DFT results

formula & space group & system & functional & volume per atom [Å³ per atom] \\
\hline
half-Heusler LiZnAs & F-43m, cubic & pressure: 3 GPa & LDA & 16 \\